Ta2NbAsN2 (Amm2) by PET-OMAD-S (machine-learned potential) -> lowest optical phonon at the zone centre (negative if imaginary) 151.7 cm⁻¹
AgTlSe2 (R-3m) by LDA -> formation energy -0.16 eV/atom
Hg2Al (Cmmm) by PET-MAD-S 1.6 (machine-learned potential) -> lowest optical phonon at the zone centre (negative if imaginary) -76.62 cm⁻¹
K4Na2Li2Te3Se (Fmm2) by PBEsol -> mean electronic relative permittivity 4.349, long-wavelength refractive index (mean over directions) 2.086
CsBeBrCl2 (Cc) by r2SCANh -> calculated smallest direct gap 6.531 eV
LaAgOSe (P4/nmm) by PBEsol -> calculated smallest direct gap 1.197 eV
Al2PSb (C2/m), at the lattice parameters of Ga2PSb by HSE06 -> lowest optical phonon at the zone centre (negative if imaginary) 85.58 cm⁻¹
RbNaLi2S2 (P4mm) by PBEsol -> static dielectric constant 8.7